Q: What does GGA-PBEsol give for CrVO4-type AlPO₄?
A: The formation energy from the elements is -2.66 eV per atom.
In experiments on AlPO4 (phase not stated), the formation enthalpy is -1733.8 kJ/mol (single crystal, 298 K).